Formula; Symmetry; System; Method; Remark; Result
tetragonal niobium nitride Nb₄N₃; I4/mmm; vacancy-mediated Re diffusion, Nb sublattice, paired with V_Nb, rich limits at the elemental references or the onset of spontaneous vacancy formation, other compounds not considered; r²SCAN; "this method missed its lab check; diffusion in real samples may be far faster"; "Nb-rich activation energy for diffusion via equilibrium vacancies 5.18 eV; N-rich activation energy for diffusion via equilibrium vacancies 3.55 eV"
orthorhombic Sb₂Se₃; Pnma; Pd interstitial defect, using elemental reference phases for the atomic chemical potentials; r2SCAN+rVV10 with HSE06 band edges; "a lower state may be missing; not checked against measurements"; "energy of defect formation with the Fermi level at the gap centre 0.41 eV; defect charge state q (EF at midgap) 0.00 e"
perovskite-type SrZrO₃/BaZrO₃ superlattice with (111) interfaces; -; 1 and 1 cation planes in turn, stress-free, space group Pmn21, pseudocubic axes a ≤ b ≤ c, single domain at 0 K and fixed strain; LDA; "not checked against measurements; the cell is polar, so this may be a frozen ferroelectric's response"; "out-of-plane dielectric constant between fields of ±1 MV/cm 39.6; dielectric polarisation induced along the layer normal by a 1 MV cm⁻¹ field 3.42 μC cm⁻²; out-of-plane ESD at 1 MV/cm 1.71 J/cm³"
cubic nickel silicide Ni₃Si; Pm3̄m; vacancy-mediated La diffusion, substituting for Ni, as a complex with a vacant Ni site; optB86b-vdW on r2SCAN geometries; "not checked against measurements; the host rearranges differently round the pair and the lone vacancy; in the lowest pair an atom of Si has filled the Ni vacancy and left its own site empty"; Eb(solute–vacancy), with Eb > 0 for attraction 2.17 eV
α-cristobalite SiO₂(101) slab bearing 4.9 single silanols (≡Si-OH) per square nanometer of surface; -; "band of the O-H stretch of weakly hydrogen-bonded OH bonded to Si (the higher in wavenumber of 2 such; 2 modes per cell) at the reacting site before the step O-H* + Hf(MeCp)2Me(OMe) → O-Hf(MeCp)2Me* + MeOH, computational cell 1.6 nm² in area"; r2SCAN+rVV10; not checked against measurements; infrared intensity I⊥ (per cell, field perpendicular to the surface plane) 10 km/mol
HfO₂:Sc (Pca2₁, 12.5% cation-site substitution, 3.12% of O sites vacant for charge balance); -; (111) layer under equibiaxial strain of 0%, one Hf₂₈Sc₄O₆₂ special quasi-random cell, domain-wall-free switching through Pbcm with oxygen displaced across the cation layers; LDA; "the same calculation in r2SCAN+rVV10 missed its lab check; real films switch at far lower fields"; "intrinsic switching field from the maximum slope of the energy path, forward 16.4 MV/cm; ideal coercive field from the steepest point of the switching energy profile, backward 17.1 MV/cm"
Co(iPr-amd)2 adsorbed on Co/Si-terminated CoSi(100) precovered with 14.1 Si per nm²; -; 1.56 nm² cell, iPr-amd: N,N'-diisopropylacetamidinate; RPBE//rev-vdW-DF2; "the same calculation in rev-vdW-DF2 missed its lab check on clean surfaces; may be bound too weakly, as this method favours another spin"; binding energy to the surface (negative if bound) 0.58 eV
additional O atom in a-Ni₅₅W₄₅; -; mean across simulation boxes, uncorrected for zero-point motion; RPBE on rescaled r2SCAN geometries; "not checked against measurements; the glass itself settled at a site, which makes this unsure; a cell of the glass isn't fully settled; the settled glass's own saddles weren't calculated, which makes the barrier unsure; a most stable site has a host atom moved to another place, and a lower one may have been missed; for H in metallic glasses such barriers are mostly above the measured ones; a learned potential made the glass"; diffusion activation energy ED 1.83 eV
baddeleyite (ZrO₂); -; complex formed by a Ta substitutional on Zr and a Sc substitutional on Zr, charge +1, spin 1/2, about C1 symmetry, nucleus: O with 3 Zr at 2.05 to 2.20 Å, 2.71 Å from the atom with the most spin; r2SCAN on HSE06 geometries; in a test radical the isotropic part was over 25% off the all-electron value; "¹⁷O A_iso -13.5 MHz; ¹⁷O dipolar hyperfine coupling T (A∥ = a_iso + 2T) -12.0 MHz"
Pb2ZrTiO6; R3m; Ga on Ti's site, with the pure elements as reservoirs; r2SCAN with HSE06 band edges; not checked against measurements; defect charge state q (EF at midgap) -1 e
hydroxylated m-HfO₂(001) at a bridging OH coverage of 7.6 nm⁻²; -; "F atom (in C4HF6; bonded to C; F-C 1.30 Å; one of 2 alike) of reacted hexafluorobutadiene (turned into C4HF6 (with H from the slab, on Hf and O)), at a coverage of 0.95/nm²"; PBEsol ΔSCF on r2SCAN+rVV10 geometries; "its lab check passed, but had no case like this; other products may be lower"; F 1s core ionization energy (relative to the vacuum level of the surface with no adsorbate, calibrated using one experimental peak) 694.08 eV
reaction AlH3(N(CH3)3)* → AlH2(N(CH3)3)* + H* on Al-terminated θ-CuAl2(001) precovered with 6.2 I per nm²; -; slab area 1.46 × 10⁻¹⁴ cm² per cell; r2SCAN+rVV10//rev-vdW-DF2; "the same calculation in rev-vdW-DF2 missed its lab check on clean surfaces' barriers; any barrier to entering the layer is left out"; Ea,app (from the gas-phase reactant) -0.50 eV